DFT results

## C15 NbCo<sub>2</sub>
MS-B86bl results
average DOS within approximately ±0.4 eV of the Fermi level: 1.423 states/eV per atom

## Ni1 O2 Te1 [R-3m, No. 166], fluorine replacing oxygen (FO), sublattice concentration 1/16
GGA-PBEsol results
average DOS within approximately ±0.4 eV of the Fermi level: 0.490 states/eV per atom
spin polarisation in the vicinity of the Fermi level: -3.91 %
total spin magnetic moment of the cell: 0.147 μB
largest atomic spin magnetic moment: 1.374 μB

## Br4 Cl2 Cs2 Ru1 [I4/mmm, No. 139]
GGA-PBEsol results
average DOS within approximately ±0.4 eV of the Fermi level: 0.465 states/eV per atom
spin polarisation in the vicinity of the Fermi level: -86.20 %
largest atomic spin magnetic moment: 1.298 μB

## L12 FePd<sub>3</sub> [Pm-3m, No. 221], rhodium replacing palladium (RhPd), sublattice concentration 1/24
DFT-LDA results
average DOS within approximately ±0.4 eV of the Fermi level: 1.033 states/eV per atom
spin polarisation in the vicinity of the Fermi level: -48.80 %
largest atomic spin magnetic moment: 3.250 μB

## Al4 Ni2 Ta1 Ti1 [Pmm2, No. 25]
WC results
average DOS within approximately ±0.4 eV of the Fermi level: 0.718 states/eV per atom

## In1 Sn3 [I4/mmm, No. 139], cadmium replacing indium (CdIn), sublattice concentration 1/9
HSE results
average DOS within approximately ±0.4 eV of the Fermi level: 0.470 states/eV per atom

## Sb1 Ta1 Ti1 [I4/mmm, No. 139], neutral tantalum-on-titanium antisite defect (TaTi), 30-site supercell
HISS results
average DOS within approximately ±0.4 eV of the Fermi level: 0.413 states/eV per atom

## TaFePd14 [P4/mmm]
GGA-PBEsol results
average DOS within approximately ±0.4 eV of the Fermi level: 1.025 states/eV per atom
spin polarisation in the vicinity of the Fermi level: -10.18 %
largest atomic spin magnetic moment: 3.308 μB